optB88-vdW//rev-vdW-DF2 gives CCCH2CH2CH(O)CO adsorbed on Ir(100) (remark: the same calculation in rev-vdW-DF2 missed its lab check) a formation energy (against CH4(g), H2O(g) and H2(g)) of 5.58 eV.